First-principles data

Formula  System  Functional  Remark  Result
clean AlN(10-10) surface  surface Al atom (bonded to 3 N, and to O of the adsorbate; level with the adsorbate-free surface's top heavy atom; Al-N 1.87 to 1.90 Å, Al-adsorbate O 1.88 Å; one of 3 alike) beside intact adsorbed W(CO)6, surface coverage 1.08 nm⁻²  PBEsol ΔSCF on r2SCAN+rVV10 geometries  its lab check passed, but had no case like this; at best metastable, as a reacted form is lower; a bond of the surface opens  ΔEB(Al 2p3/2) relative to the substrate line 1.26 eV
hydroxylated anatase TiO2(001) slab with 4.7 terminally bound OH per nm² of surface  Al atom (in C4H10AlO; bonded to O and C, and to 2 O of the surface) of the adsorbed product of the step O-H* + AlMe2(OiPr) → O-AlMe(OiPr)* + CH4, surface coverage 0.78 nm⁻²  HSE06 ΔSCF on r2SCAN+rVV10 geometries  not checked against measurements; the real surface's full reconstruction is left out; the product may have lower forms  ΔEb(Al 2p3/2) relative to the Al site with bonds to O and 2 C in an isolated Me2Al(OiPr) molecule -0.69 eV
chlorinated α-Al2O3(0001) (5.1 terminal Cl/nm², 5.1 bridging OH/nm²)  surface Al atom (bonded to 3 O, and to N of the adsorbate; 2.2 Å below the adsorbate-free surface's top heavy atom) beside the adsorbed product of the step O-H* + Zr(NMe2)4 → O-Zr(NMe2)3* + HNMe2, surface coverage 0.73 nm⁻²  r2SCAN ΔSCF on r2SCAN+rVV10 geometries  its lab check passed, but had no case like this; the product may have lower forms  ΔEB(Al 2p3/2) relative to the substrate line -0.29 eV; Al 2p3/2 CLS in the initial-state approximation, relative to the substrate peak -0.37 eV; final-state contribution to the Al 2p3/2 core-level shift relative to the substrate peak 0.08 eV
pristine β-Si3N4(0001)  Al atom (bonded to O and 2 C, and to N of the surface) of intact adsorbed AlMe2(OiPr), surface coverage 0.67 nm⁻²  PBEsol ΔSCF on r2SCAN+rVV10 geometries  not checked against measurements; the surface is metastable, as it has a lower form; at best metastable, as a reacted form is lower  ΔEb(Al 2p3/2) relative to the Al site with bonds to O and 2 C in an isolated Me2Al(OiPr) molecule 1.31 eV